Calculated properties

RPBE+U gives rhodochrosite (manganese carbonate) (remark: not the ground state) a maximum atom-resolved spin moment of 4.696 Bohr magnetons. As measured, it has an ordered moment of 5 μB (calcite, for Mn).